DFT results

Formula; Space group; System; Theory; Remark; Result
indium monotelluride (InTe); R-3m, No. 166; 2D sheet, 2 layers thick; optB86b-vdW; -; conduction band minimum below the vacuum level 4.35 eV
tetragonal double perovskite barium holmium tantalate; -; -; HSE06; doubtful; theoretical largest energy gap near the Fermi level 5.142 eV